According to SevenNet-0+D3(BJ) (machine-learned potential), a neutral bismuth self-interstitial in rhombohedral Rb2KAu3Bi2 (No. 166) (32-atom cell, chemical potentials of the pure elements) has a formation energy of 0.50 eV.
According to PBEsol, a neutral N vacancy (next to 3 Sc and 3 Ti) in Sc5Ti3N8 (R-3m) (32-atom cell, from the pure elements) has a formation energy of 3.62 eV.
At the optPBE-vdW level, a neutral Ni vacancy (next to 4 Co, 4 Ni and 4 Pt) in FeCo2PtNi4 (P4mm) (32-atom cell, from the pure elements) (remark: doubtful: it includes the strain energy of another functional's geometry) shows a formation energy of 1.16 eV.
According to HSE06, a neutral interstitial boron atom in tetragonal V8Zn (No. 139) (27-atom supercell, Zn-rich conditions) (remark: doubtful: it includes the strain energy of another functional's geometry) has a formation energy of 0.61 eV.
At the HSE06 level, a neutral O vacancy (next to 2 Cd, 1 Mg and 1 Zn) in Mg2CdZnO4 (Cm) (32-atom cell, from the pure elements) (remark: doubtful: it includes the strain energy of another functional's geometry) shows a formation energy of 3.00 eV.
At the r2SCAN level, a neutral Sc-on-Zn antisite (site 2 of 3) in Sc6Zn5Si (Cmmm) (36-atom cell, from the pure elements) shows a formation energy of 1.61 eV.
At the PET-OMat-S (machine-learned potential) level, a neutral sulfur monovacancy in orthorhombic Zn4S2SeTe (No. 25) (32-atom cell, chemical potentials of the pure elements) shows a formation energy of 3.44 eV.
At the r2SCAN level, a neutral H interstitial in Zr4C3P (P63/mmc) (48-atom cell, from the pure elements) shows a formation energy of 0.84 eV.
At the OFR2 level, neutral antisite antimony on the indium sublattice in orthorhombic Ca3InNSb2 (No. 71) (35-atom cell, chemical potentials of the pure elements) (remark: doubtful: it includes the strain energy of another functional's geometry) shows a formation energy of 0.53 eV.
According to r2SCAN, a neutral silver monovacancy (site 1 of 2) in monoclinic FeAg2ZnO4 (No. 10) (32-atom cell, chemical potentials of the pure elements) has a formation energy of 1.18 eV.
At the revTPSS level, a neutral interstitial hydrogen atom in hexagonal TiTe2 (titanium ditelluride) (No. 186) (24-atom supercell, Te-rich conditions) (remark: doubtful: it includes the strain energy of another functional's geometry) shows a formation energy of 0.80 eV.
At the PBEsol level, a neutral zinc monovacancy (site 4 of 5) in trigonal Mg3Zn5S5Te3 (No. 156) (48-atom cell, chemical potentials of the pure elements) shows a formation energy of 2.74 eV.
At the r2SCAN level, a neutral gallium monovacancy (5-fold site) in tetragonal Ba2InGa3Ge4 (No. 115) (30-atom cell, chemical potentials of the pure elements) shows a formation energy of 0.91 eV.
According to SevenNet-0 (machine-learned potential), a neutral molybdenum monovacancy in cubic Mo6PtGa (No. 200) (32-atom cell, chemical potentials of the pure elements) has a formation energy of 1.84 eV.
According to vdW-DF2, a neutral Ga vacancy (site 1 of 3) in In3Ga3PAs5 (Pm) (24-atom cell, from the pure elements) (remark: doubtful: it includes the strain energy of another functional's geometry) has a formation energy of 1.89 eV.
At the HSE06 level, a neutral W vacancy in TaW2Mo3 (P4/mmm) (24-atom cell, from the pure elements) (remark: doubtful: it includes the strain energy of another functional's geometry) shows a formation energy of 4.90 eV.
At the PET-OMAD-S (machine-learned potential) level, neutral antisite phosphorus on the germanium sublattice in orthorhombic Ca2GeP2 (No. 36) (30-atom cell, chemical potentials of the pure elements) shows a formation energy of 0.22 eV.
At the r2SCAN level, a neutral interstitial carbon atom in tetragonal W3MoCu2Al10 (No. 123) (32-atom cell, chemical potentials of the pure elements) shows a formation energy of 1.12 eV.
At the PBEsol level, a neutral oxygen self-interstitial in hexagonal Lu2O2Se (lutetium oxyselenide) (No. 194) (30-atom cell, chemical potentials of the pure elements) shows a formation energy of -0.32 eV.
According to LDA, neutral antisite calcium on the bismuth sublattice (next to 6 Bi, 4 Ca and 2 In) in tetragonal Ca2InBi5 (No. 139) (32-atom cell, chemical potentials of the pure elements) (remark: doubtful: it includes the strain energy of another functional's geometry) has a formation energy of -0.84 eV.
At the PBEsol level, a neutral Sn vacancy in Cu2ZnSnS4 (P-42m) (32-atom cell, from the pure elements) shows a formation energy of 3.24 eV.
At the OFR2 level, neutral antisite antimony on the arsenic sublattice (site 1 of 2) in trigonal Ga6PAs2Sb3 (No. 156) (36-atom cell, chemical potentials of the pure elements) (remark: doubtful: it includes the strain energy of another functional's geometry) shows a formation energy of 0.28 eV.
According to PBEsol, a neutral Ga vacancy (site 5 of 6) in Ga6AlP4As3 (Imm2) (28-atom cell, from the pure elements) has a formation energy of 3.80 eV.
At the BEEF-vdW level, a neutral silicon self-interstitial in tetragonal La8SiBi5 (No. 82) (28-atom cell, chemical potentials of the pure elements) (remark: doubtful: it includes the strain energy of another functional's geometry) shows a formation energy of -0.11 eV.